Calculated properties

periclase (MgO), Pd_Mg center, charge +1, spin 1/2, about D4h symmetry, nucleus: Mg with 6 O at 2.07 to 2.20 Å, 4.24 Å from the atom with the most spin, mean of 4 alike; r²SCAN on HSE06 geometries; ²⁵Mg quadrupolar coupling constant C_Q 4.68 MHz; Voronoi spin population of the atom 0.002 electrons